Simulation summary

According to HSE06 on r2SCAN+rVV10 geometries, In-doped zinc-blende AlN (25% of cations replaced) (fully relaxed, single Al₃₆In₁₂N₄₈ SQS) (remark: not checked against measurements) has a highest filled level relative to the wurtzite phase's (aligned at the anions) of -0.77 eV and a lowest empty level relative to the wurtzite phase's (aligned at the anions) of 0.08 eV.

At the rev-vdW-DF2 level, the reaction Mo(CH2CHCH2)Cp(CO)2* + H* → Mo(CH2CHCH2)(CO)2* + CpH* on Mo(110) (remark: this method missed its lab check; only an estimate, as no saddle converged) shows an activation barrier from the separately adsorbed reactants of 2.89 eV.

According to PBEsol ΔSCF on r2SCAN+rVV10 geometries, an O atom (in OH; bonded to H, and to Si of the surface; accepting an H bond from O) of reacted H2O2 (split into 2 × OH (on Si)) on Si(100)-2×1 surface saturated with H–Si–Si–OH dimers, all oriented the same way within a row (adsorbed at an areal density of 0.85/nm²) (remark: other products may be lower) has a core-level O 1s binding energy (from the vacuum level of the adsorbate-free surface, calibrated to one measured line) of 537.24 eV.

According to DD-RSH-CAM, B on N's site in alpha-Si3N4 (P31c) (on the 2a site with 3 Si neighbours at a mean 1.73 Å) has a zero phonon line (hole capture at charge -1) of 4.67 eV, a relaxation energy (hole capture at charge -1) of 1.29 eV, a mean phonon energy (hole capture at charge -1) of 69 meV, a lower bound on the Huang Rhys factor (hole capture at charge -1) of 18.7, a classical barrier to nonradiative capture (hole capture at charge -1) of 2.20 eV and an emission peak if radiative (hole capture at charge -1) of 3.37 eV.